{"compound": "Ba2SrCu6Ga3", "space_group": "C2/m", "method": "MACE-MPA-0 (machine-learned potential)", "shear modulus (Hill average) [GPa]": 22.31, "Young's modulus (Hill average) [GPa]": 57.44, "highest zone-centre vibration of the computed cell [cm⁻¹]": 197.3, "energy of mixing from BaCu2Ga and SrCu2Ga in the R-3m structure [meV/atom]": 2.312, "Poisson's ratio (Hill average)": 0.287, "longitudinal speed of sound in a polycrystal [km/s]": 3.588}
{"compound": "Ga2TaBiO8", "space_group": "Cmmm", "method": "SevenNet-l3i5 (machine-learned potential)", "shear modulus (Hill average) [GPa]": 74.07, "Young's modulus (Hill average) [GPa]": 193.8, "Poisson's ratio (Hill average)": 0.308, "longitudinal speed of sound in a polycrystal [km/s]": 5.881, "transverse speed of sound in a polycrystal [km/s]": 3.096, "elastic Debye temperature [K]": 453.1}
{"compound": "NaMg2AlSe4", "space_group": "I-42m", "method": "PET-MAD-S 1.6 (machine-learned potential)", "shear modulus (Hill average) [GPa]": 15.01, "Young's modulus (Hill average) [GPa]": 40.25, "elastic constant C11 [GPa]": 64.14, "elastic constant C12 [GPa]": 32.88, "elastic constant C13 [GPa]": 37.43, "elastic constant C33 [GPa]": 43.44}
{"compound": "Hg3Zn3S2Te4", "space_group": "P3m1", "method": "MACE-MPA-0 (machine-learned potential)", "shear modulus (Hill average) [GPa]": 14.47, "Young's modulus (Hill average) [GPa]": 38.88, "elastic constant C11 [GPa]": 59.21, "elastic constant C12 [GPa]": 36.72, "elastic constant C13 [GPa]": 26.05, "elastic constant C33 [GPa]": 78.33}
{"compound": "Ba4CdTe5", "space_group": "I4/mmm", "method": "PET-OMat-S (machine-learned potential)", "shear modulus (Hill average) [GPa]": 14.74, "Young's modulus (Hill average) [GPa]": 37.57, "elastic constant C11 [GPa]": 45.58, "elastic constant C12 [GPa]": 23.38, "elastic constant C13 [GPa]": 13.51, "elastic constant C33 [GPa]": 57.85}
{"compound": "Mg4CdZnO6", "space_group": "Pm", "method": "PBEsol0", "shear modulus (Hill average) [GPa]": 30.79, "Young's modulus (Hill average) [GPa]": 84.15, "highest zone-centre vibration of the computed cell [cm⁻¹]": 703.5, "energy of mixing from Mg5ZnO6 and Cd5ZnO6 in the P-4m2 structure [meV/atom]": 9.752, "Poisson's ratio (Hill average)": 0.366, "longitudinal speed of sound in a polycrystal [km/s]": 6.527}
{"compound": "NaScIn2Cl6", "space_group": "R3", "method": "PET-MAD-S 1.6 (machine-learned potential)", "shear modulus (Hill average) [GPa]": 6.09, "Young's modulus (Hill average) [GPa]": 16.29, "elastic constant C11 [GPa]": 29.44, "elastic constant C12 [GPa]": 19.71, "elastic constant C13 [GPa]": 11.97, "elastic constant C33 [GPa]": 16.43}
{"compound": "BeHgZnSe3", "space_group": "Imm2", "method": "PET-OMAD-S (machine-learned potential)", "shear modulus (Hill average) [GPa]": 25.87, "Young's modulus (Hill average) [GPa]": 68.14, "Poisson's ratio (Hill average)": 0.317, "longitudinal speed of sound in a polycrystal [km/s]": 3.897, "transverse speed of sound in a polycrystal [km/s]": 2.017, "elastic Debye temperature [K]": 238.9}
{"compound": "CaMgAu2In2", "space_group": "P-3m1", "method": "PET-MAD-S 1.6 (machine-learned potential)", "shear modulus (Hill average) [GPa]": 20.69, "Young's modulus (Hill average) [GPa]": 55.80, "elastic constant C11 [GPa]": 128.1, "elastic constant C12 [GPa]": 86.66, "elastic constant C13 [GPa]": 32.13, "elastic constant C33 [GPa]": 62.68}
{"compound": "NbTaMo4", "space_group": "Cmm2", "method": "SevenNet-l3i5 (machine-learned potential)", "shear modulus (Hill average) [GPa]": 40.30, "Young's modulus (Hill average) [GPa]": 114.4, "Poisson's ratio (Hill average)": 0.419, "longitudinal speed of sound in a polycrystal [km/s]": 5.125, "transverse speed of sound in a polycrystal [km/s]": 1.916, "elastic Debye temperature [K]": 253.9}
{"compound": "CoAu2In2", "space_group": "P3m1", "method": "PET-OMat-S (machine-learned potential)", "shear modulus (Hill average) [GPa]": 22.09, "Young's modulus (Hill average) [GPa]": 61.01, "elastic constant C11 [GPa]": 113.3, "elastic constant C12 [GPa]": 82.08, "elastic constant C13 [GPa]": 58.07, "elastic constant C33 [GPa]": 143.5}
{"compound": "Zn5S4Se", "space_group": "R3m", "method": "Stillinger-Weber (force field)", "shear modulus (Hill average) [GPa]": 27.11, "Young's modulus (Hill average) [GPa]": 73.34, "elastic constant C11 [GPa]": 118.4, "elastic constant C12 [GPa]": 63.31, "elastic constant C13 [GPa]": 63.45, "elastic constant C33 [GPa]": 130.1}
{"compound": "VGaO2", "space_group": "R-3m", "method": "MACE-MPA-0 (machine-learned potential)", "remark": "doubtful: it relaxed to a cell whose proportions differ from the given one's by over 8%", "shear modulus (Hill average) [GPa]": 54.91, "Young's modulus (Hill average) [GPa]": 136.1, "elastic constant C11 [GPa]": 157.7, "elastic constant C12 [GPa]": 71.02, "elastic constant C13 [GPa]": 15.06, "elastic constant C33 [GPa]": 270.2}
{"compound": "Na4Ni3Pd3", "space_group": "Cm", "method": "PET-OMat-S (machine-learned potential)", "shear modulus (Hill average) [GPa]": 21.46, "Young's modulus (Hill average) [GPa]": 56.29, "highest zone-centre vibration of the computed cell [cm⁻¹]": 281.0, "energy of mixing from Na2Pd3 and Na2Ni3 in the Immm structure [meV/atom]": -12.06, "Poisson's ratio (Hill average)": 0.312, "longitudinal speed of sound in a polycrystal [km/s]": 3.934}
{"compound": "CaPb2SnTe4", "space_group": "P2/m", "method": "optPBE-vdW", "shear modulus (Hill average) [GPa]": 22.74, "Young's modulus (Hill average) [GPa]": 56.94, "Poisson's ratio (Hill average)": 0.252, "longitudinal speed of sound in a polycrystal [km/s]": 3.256, "transverse speed of sound in a polycrystal [km/s]": 1.874}
{"compound": "HfPb2GeO8", "space_group": "Imm2", "method": "PBEsol", "shear modulus (Hill average) [GPa]": 62.22, "Young's modulus (Hill average) [GPa]": 166.6, "Poisson's ratio (Hill average)": 0.339, "longitudinal speed of sound in a polycrystal [km/s]": 5.383, "transverse speed of sound in a polycrystal [km/s]": 2.657}
{"compound": "CaTc2O8", "space_group": "P-3m1", "method": "vdW-DF2", "shear modulus (Hill average) [GPa]": 10.74, "Young's modulus (Hill average) [GPa]": 26.27, "elastic constant C11 [GPa]": 63.49, "elastic constant C12 [GPa]": 24.10, "elastic constant C13 [GPa]": 12.17}
{"compound": "La2Au2S5O", "space_group": "P1", "method": "SevenNet-l3i5+D3(BJ) (machine-learned potential)", "shear modulus (Hill average) [GPa]": 15.39, "Young's modulus (Hill average) [GPa]": 42.49, "highest zone-centre vibration of the computed cell [cm⁻¹]": 398.9, "energy of mixing from LaAuO3 and LaAuS3 in the P21/m structure [meV/atom]": 12.86, "Poisson's ratio (Hill average)": 0.380, "longitudinal speed of sound in a polycrystal [km/s]": 3.528}
{"compound": "SrInF6", "space_group": "Fm-3m", "method": "PET-MAD-S 1.6 (machine-learned potential)", "shear modulus (Hill average) [GPa]": 15.06, "Young's modulus (Hill average) [GPa]": 40.69, "elastic constant C11 [GPa]": 114.3, "elastic constant C12 [GPa]": 10.93, "elastic constant C44 [GPa]": 4.34, "Poisson's ratio (Hill average)": 0.351}
{"compound": "SrAu2As2", "space_group": "I4/mmm", "method": "PET-OMAD-S (machine-learned potential)", "shear modulus (Hill average) [GPa]": 13.07, "Young's modulus (Hill average) [GPa]": 37.09, "elastic constant C11 [GPa]": 103.4, "elastic constant C12 [GPa]": 44.30, "elastic constant C13 [GPa]": 73.26, "elastic constant C33 [GPa]": 119.2}
{"compound": "Mg2Zr3TiO10", "space_group": "Cm", "method": "PBEsol", "shear modulus (Hill average) [GPa]": 60.89, "Young's modulus (Hill average) [GPa]": 161.2, "highest zone-centre vibration of the computed cell [cm⁻¹]": 729.6, "energy of mixing from MgTi2O5 and MgZr2O5 in the Cmcm structure [meV/atom]": 12.86, "Poisson's ratio (Hill average)": 0.324, "longitudinal speed of sound in a polycrystal [km/s]": 7.394}
{"compound": "Sr3Lu2O5Te", "space_group": "P4/mmm", "method": "PBEsol", "shear modulus (Hill average) [GPa]": 35.78, "Young's modulus (Hill average) [GPa]": 93.82, "elastic constant C11 [GPa]": 150.9, "elastic constant C12 [GPa]": 102.9, "elastic constant C13 [GPa]": 43.16}
{"compound": "YSc4GaN6", "space_group": "P-3m1", "method": "PBEsol", "shear modulus (Hill average) [GPa]": 122.9, "Young's modulus (Hill average) [GPa]": 307.1, "elastic constant C11 [GPa]": 387.4, "elastic constant C12 [GPa]": 125.3, "elastic constant C13 [GPa]": 99.40, "elastic constant C33 [GPa]": 412.2}
{"compound": "AlNbO4", "space_group": "Cmmm", "method": "MACE-MPA-0+D3(BJ) (machine-learned potential)", "shear modulus (Hill average) [GPa]": 101.9, "Young's modulus (Hill average) [GPa]": 263.2, "Poisson's ratio (Hill average)": 0.291, "longitudinal speed of sound in a polycrystal [km/s]": 8.454, "transverse speed of sound in a polycrystal [km/s]": 4.588, "elastic Debye temperature [K]": 695.8}
{"compound": "GeSn9", "space_group": "R3m", "method": "PET-OMat-S (machine-learned potential)", "shear modulus (Hill average) [GPa]": 19.66, "Young's modulus (Hill average) [GPa]": 49.97, "elastic constant C11 [GPa]": 66.20, "elastic constant C12 [GPa]": 24.07, "elastic constant C13 [GPa]": 18.34, "elastic constant C33 [GPa]": 72.98}
{"compound": "WRu3Al2", "space_group": "P4/mmm", "method": "PET-OMat-S (machine-learned potential)", "shear modulus (Hill average) [GPa]": 100.4, "Young's modulus (Hill average) [GPa]": 261.4, "elastic constant C11 [GPa]": 307.3, "elastic constant C12 [GPa]": 154.7, "elastic constant C13 [GPa]": 181.4, "elastic constant C33 [GPa]": 336.4}
{"compound": "BaAs2", "space_group": "C2/c", "method": "PET-MAD-S 1.6 (machine-learned potential)", "remark": "doubtful: it relaxed to a cell whose proportions differ from the given one's by over 8%", "shear modulus (Hill average) [GPa]": 14.16, "Young's modulus (Hill average) [GPa]": 37.75, "Poisson's ratio (Hill average)": 0.333, "longitudinal speed of sound in a polycrystal [km/s]": 3.209, "transverse speed of sound in a polycrystal [km/s]": 1.606, "elastic Debye temperature [K]": 174.7}
{"compound": "Rb2PdF5", "space_group": "P4/mmm", "method": "SevenNet-l3i5 (machine-learned potential)", "shear modulus (Hill average) [GPa]": 8.43, "Young's modulus (Hill average) [GPa]": 22.04, "elastic constant C11 [GPa]": 29.26, "elastic constant C12 [GPa]": 6.16, "elastic constant C13 [GPa]": 11.83, "elastic constant C33 [GPa]": 69.37}
{"compound": "BaPbWO6", "space_group": "P312", "method": "CHGNet 0.3.0+D3(BJ) (machine-learned potential)", "shear modulus (Hill average) [GPa]": 29.62, "Young's modulus (Hill average) [GPa]": 79.00, "elastic constant C11 [GPa]": 156.4, "elastic constant C12 [GPa]": 77.40, "elastic constant C13 [GPa]": 55.36, "elastic constant C33 [GPa]": 79.45}
{"compound": "Ag5InF8", "space_group": "C2/m", "method": "PBEsol", "shear modulus (Hill average) [GPa]": 6.51, "Young's modulus (Hill average) [GPa]": 18.57, "Poisson's ratio (Hill average)": 0.427, "longitudinal speed of sound in a polycrystal [km/s]": 2.880, "transverse speed of sound in a polycrystal [km/s]": 1.030}
{"compound": "CaHfN2", "space_group": "I-42d", "method": "MACE-MPA-0+D3(BJ) (machine-learned potential)", "remark": "doubtful: it relaxed to a cell whose proportions differ from the given one's by over 8%", "shear modulus (Hill average) [GPa]": 41.92, "Young's modulus (Hill average) [GPa]": 112.5, "elastic constant C11 [GPa]": 167.4, "elastic constant C12 [GPa]": 80.86, "elastic constant C13 [GPa]": 106.3, "elastic constant C33 [GPa]": 148.5}
{"compound": "PtS2O8", "space_group": "C2/m", "method": "MACE-MPA-0+D3(BJ) (machine-learned potential)", "shear modulus (Hill average) [GPa]": 11.14, "Young's modulus (Hill average) [GPa]": 28.38, "Poisson's ratio (Hill average)": 0.274}